A pair made of a Sc dopant on a Ga site and a Zn dopant on a Ga site in gallium nitride (GaN) (charge -1, atom: Sc with 4 N at 2.03 to 2.07 Å, part of the defect) was studied in PBEsol ΔSCF on r²SCAN geometries (remark: such values missed their lab check, which had only other elements), where its Sc 2p BE shift referenced to the scandium-on-gallium defect with charge 0 equals -0.53 eV.
A Zr dopant on a Sc site in bixbyite Sc2O3 (charge +1, on the Sc site with 6 O at 2.08 to 2.16 Å, atom: Sc with 6 O at 2.08 to 2.16 Å, 3.3 Å from the defect) was studied in PBEsol ΔSCF on r²SCAN geometries (remark: such values missed their lab check, which had only other elements), where its ΔEB(Sc 2p) relative to the same site in the perfect lattice equals 0.29 eV and its Sc 2p XPS chemical shift vs. the mean of all scandium sites in the defect-free crystal equals 0.36 eV.
Within r²SCAN ΔSCF, a pair made of a Sc dopant on a Si site and a C self-interstitial in 4H-SiC in P6_3mc (4H polytype, charge +1, on the Si site with 4 C at 1.88 to 1.89 Å and the C site with 4 Si at 1.89 Å, atom: Sc with 6 C at 2.07 to 2.70 Å and 3 Si at 2.69 Å, part of the defect) (remark: such values missed their lab check, which had only other elements) is found to have a Sc 2p BE shift referenced to the scandium-on-silicon defect with charge -1 of 0.69 eV, an initial-state term of ΔEB(Sc 2p) (reference: Sc on the Si site, defect charge -1) of 0.75 eV and a core-hole screening contribution to the Sc 2p binding-energy shift with respect to substitutional Sc_Si with charge -1 of -0.06 eV.